Simulation summary

AgAuBaSe4Sn (space group No. 5), at 300 K by r²SCAN+rVV10 => frequency below which phonons contribute 50% of κ_L 20 1/cm, frequency below which phonons contribute 90% of κ_L 62 1/cm
calcium magnesium phosphide (Ca2MgP2) (space group No. 36), at 600 K by r2SCAN => frequency below which phonons contribute 50% of κ_L 65 1/cm, frequency below which phonons contribute 90% of κ_L 194 1/cm
Cr2MnSSe3 (space group No. 8), at 300 K by r2SCAN => frequency below which phonons contribute 50% of κ_L 63 1/cm, frequency below which phonons contribute 90% of κ_L 130 1/cm
PdGeF6 (space group P-31c), at 300 K by r2SCAN => frequency below which phonons contribute 50% of κ_L 46 1/cm, frequency below which phonons contribute 90% of κ_L 110 1/cm
strontium magnesium antimonide (Sr2MgSb2) (space group No. 36), at 600 K by r²SCAN+rVV10 => frequency below which phonons contribute 50% of κ_L 36 1/cm, frequency below which phonons contribute 90% of κ_L 89 1/cm
C2LaLiN4 (space group No. 11), at 600 K by r2SCAN => frequency below which phonons contribute 50% of κ_L 64 1/cm, frequency below which phonons contribute 90% of κ_L 199 1/cm
Ag2GeIn2S6 (space group No. 9), at 300 K by r2SCAN => frequency below which phonons contribute 50% of κ_L 19 1/cm, frequency below which phonons contribute 90% of κ_L 59 1/cm
niobium oxide (Nb2O5) (space group No. 19), at 300 K by r2SCAN => frequency below which phonons contribute 50% of κ_L 52 1/cm, frequency below which phonons contribute 90% of κ_L 176 1/cm
MgCdS2 (space group P-4m2), at 300 K by r2SCAN => frequency below which phonons contribute 50% of κ_L 37 1/cm, frequency below which phonons contribute 90% of κ_L 134 1/cm
AlO6TeY (space group No. 163), at 600 K by r2SCAN => frequency below which phonons contribute 50% of κ_L 82 1/cm, frequency below which phonons contribute 90% of κ_L 224 1/cm
bismuth indium sulfide (Bi4In2S9) (space group No. 165), at 300 K by r²SCAN+rVV10 => frequency below which phonons contribute 50% of κ_L 26 1/cm, frequency below which phonons contribute 90% of κ_L 102 1/cm
KLiSi2O5 (space group P21), at 300 K by r2SCAN => frequency below which phonons contribute 50% of κ_L 113 1/cm, frequency below which phonons contribute 90% of κ_L 444 1/cm
strontium aluminum phosphide (Sr3AlP3) (space group No. 62), at 300 K by r²SCAN+rVV10 => frequency below which phonons contribute 50% of κ_L 50 1/cm, frequency below which phonons contribute 90% of κ_L 141 1/cm
Ag2CdSiS4 (space group I-42m), at 300 K by r2SCAN => frequency below which phonons contribute 50% of κ_L 27 1/cm, frequency below which phonons contribute 90% of κ_L 95 1/cm
AlTi4N3 (space group P63/mmc), at 300 K by r2SCAN => frequency below which phonons contribute 50% of κ_L 174 1/cm, frequency below which phonons contribute 90% of κ_L 263 1/cm
BCa3O3P (space group No. 194), at 600 K by r2SCAN => frequency below which phonons contribute 50% of κ_L 74 1/cm, frequency below which phonons contribute 90% of κ_L 222 1/cm
ilmenite-type CoO3Ti, at 600 K by r²SCAN+U => frequency below which phonons contribute 50% of κ_L 79 1/cm, frequency below which phonons contribute 90% of κ_L 238 1/cm
barium tantalum vanadium oxide (Ba3Ta2VO9) (space group No. 164), at 600 K by r²SCAN+U => frequency below which phonons contribute 50% of κ_L 65 1/cm, frequency below which phonons contribute 90% of κ_L 308 1/cm
nickel scandium tantalum oxide (Ni2ScTaO6) (space group No. 146), at 300 K by r²SCAN+U => frequency below which phonons contribute 50% of κ_L 61 1/cm, frequency below which phonons contribute 90% of κ_L 120 1/cm
bismuth gallium selenide (BiGa2Se4) (space group No. 126), at 300 K by r²SCAN+rVV10 => frequency below which phonons contribute 50% of κ_L 27 1/cm, frequency below which phonons contribute 90% of κ_L 114 1/cm
CFN2Y (space group No. 63), at 600 K by r2SCAN => frequency below which phonons contribute 50% of κ_L 94 1/cm, frequency below which phonons contribute 90% of κ_L 254 1/cm
tavorite FO4PV, at 600 K by r²SCAN+U => frequency below which phonons contribute 50% of κ_L 86 1/cm, frequency below which phonons contribute 90% of κ_L 360 1/cm
barium lanthanum oxide (BaLa2O4) (space group No. 63), at 300 K by r2SCAN => frequency below which phonons contribute 50% of κ_L 61 1/cm, frequency below which phonons contribute 90% of κ_L 156 1/cm
barium samarium platinum oxide (BaSm2PtO5) (space group No. 127), at 600 K by r2SCAN => frequency below which phonons contribute 50% of κ_L 63 1/cm, frequency below which phonons contribute 90% of κ_L 383 1/cm